Ta3Mo [Immm] was studied in revTPSS, where its average DOS within approximately ±0.2 eV of the Fermi level equals 0.932 states/eV per atom and its average v_F equals 4.679 10⁵ m/s.
Within WC, orthorhombic CoMo [Pmma] (remark: doubtful: it includes the strain energy of another functional's geometry) is found to have a formation energy from the elements of -0.02 eV atom⁻¹.